Ta₂MnPd₉ [P4/mmm, #123]
functional: HSE06
D(E) averaged from about 0.4 eV below to about 0.4 eV above E_F: 0.342 states/eV per atom
DOS spin polarization near E_F: 11.00 %
highest spin moment of any atom: 4.584 μ_B

BScN₂ [P-3m1, #164]
functional: rev-vdW-DF2
lowest zone-centre optic mode frequency (negative when imaginary): -333.0 cm⁻¹

C₁₄H₁₄Cl₂N₂OZn [P-1, #2], at 3 GPa
functional: LDA+U
remark: doubtful
direction-averaged hole mass m_h (harmonic mean): 1.782 m₀

Pb₂Hf₂ZrO₈ [C2/m, #12]
functional: GW (G0W0@r2SCAN)
calculated energy band gap: 4.56 eV

C₁₄H₂₂CuN₄ [P-1, #2]
functional: optB88-vdW+U
magnetization M: 0.02 μB per atom

NbWC₂ [Pmm2, #25]
functional: rev-vdW-DF2
D(E) averaged from about 0.4 eV below to about 0.4 eV above E_F: 0.533 states/eV per atom

V10Os [C2/m]
functional: MACE-MPA-0 (machine-learned potential)
V/N: 13.5 A^3/atom

LiZn4As3 [R-3m]
functional: r2SCAN
V/N: 19.0 A^3/atom

CoAg₃ [Pm-3m, #221]
functional: r2SCAN+rVV10
remark: doubtful
magnetization M: 0.50 μB per atom

C7H5IO2 [P21], at 3 GPa
functional: r2SCAN+D3(BJ)
remark: doubtful
average electron effective mass: 2.14 m₀

W4Ru2CoCu [Amm2], +1% uniaxial strain along [001]
functional: r2SCAN
remark: doubtful
E(ε) − E(0): 1.380 meV/atom

IrIn₂ [Fddd, #70], -2.25% [100] uniaxial strain
functional: r2SCAN+SOC
D(E) averaged from about 0.4 eV below to about 0.4 eV above E_F: 0.514 states/eV per atom